When an isolated Zn adatom on Pd(100) is calculated with PBEsol, the shortest interatomic distance to Pd at the equilibrium adsorption site (lowest in energy) is 2.48 angstrom, the z$_{ad}$ − z$_{top}$(clean) at the lowest-energy site is 1.49 angstrom, the Bader partial charge at the energetically preferred site is 0.40 e and the absolute Hirshfeld spin moment of the adatom at its most stable site is 0.00 μ_B.